{"compound": "PbSnMg2S2Se2", "space_group": "Cm, No. 8", "system": "uniaxially strained by +1% along [001]", "method": "DFT (r2SCAN)", "cell parameter a [Å]": 13.85, "unit-cell parameter b [Å]": 3.957, "lattice constant c [Å]": 6.859, "density [g/cm3]": 5.321, "average nearest-neighbor distance ⟨dNN⟩ [Å]": 2.691, "minimum distance from Pb to its nearest neighbors [Å]": 2.940}
{"compound": "WAlYO6", "space_group": "P312, No. 149", "method": "DFT (r2SCAN)", "cell parameter a [Å]": 5.009, "lattice constant c [Å]": 4.868, "density [g/cm3]": 6.212, "average nearest-neighbor distance ⟨dNN⟩ [Å]": 1.947}
{"compound": "MoW3S5Se3", "space_group": "P3m1, No. 156", "system": "uniaxially strained by +0.8% along [11-20]", "method": "r2SCAN+D3(BJ)", "cell parameter a [Å]": 3.218, "lattice constant c [Å]": 25.27, "density [g/cm3]": 7.620, "average nearest-neighbor distance ⟨dNN⟩ [Å]": 2.434, "minimum distance from Mo to its nearest neighbors [Å]": 2.409, "distance from Mo to its farthest first-shell neighbor [Å]": 2.417}
{"compound": "PtSe", "space_group": "R3m", "system": "+3% biaxial strain in the (0001) plane", "method": "DFT (r2SCAN)", "cell parameter a [Å]": 10.90, "lattice constant c [Å]": 3.464, "density [g/cm3]": 11.49, "average nearest-neighbor distance ⟨dNN⟩ [Å]": 2.547, "minimum distance from Se to its nearest neighbors [Å]": 2.547, "distance from Se to its farthest first-shell neighbor [Å]": 2.661}
{"compound": "NbTl2FrS4", "space_group": "I-42m, No. 121", "method": "DFT (r2SCAN)", "cell parameter a [Å]": 7.782, "lattice constant c [Å]": 8.612, "density [g/cm3]": 5.431, "average nearest-neighbor distance ⟨dNN⟩ [Å]": 2.664, "average distance from S to the nearest atom [Å]": 2.287}
{"compound": "ScAu2F5", "space_group": "Immm, No. 71", "system": "P = 6 GPa", "method": "hybrid DFT (HSE06)", "cell parameter a [Å]": 4.003, "unit-cell parameter b [Å]": 5.591, "lattice constant c [Å]": 9.993, "density [g/cm3]": 7.928, "average nearest-neighbor distance ⟨dNN⟩ [Å]": 2.104, "mean distance between the gold site and the 9 closest atoms [Å]": 2.664}
{"compound": "Al2Au2Se3S", "space_group": "Pm, No. 6", "method": "HSE06+D3", "cell parameter a [Å]": 4.997, "unit-cell parameter b [Å]": 6.164, "lattice constant c [Å]": 6.582, "density [g/cm3]": 5.872, "average nearest-neighbor distance ⟨dNN⟩ [Å]": 2.355, "β (conventional cell) [°]": 91.49}
{"compound": "Cu2PtCo", "space_group": "C2/m, No. 12", "method": "DFT (r2SCAN)", "cell parameter a [Å]": 4.548, "unit-cell parameter b [Å]": 2.626, "lattice constant c [Å]": 8.611, "density [g/cm3]": 12.50, "average nearest-neighbor distance ⟨dNN⟩ [Å]": 2.553, "mean interatomic distance between cobalt and its 12 nearest neighbouring atoms [Å]": 2.577}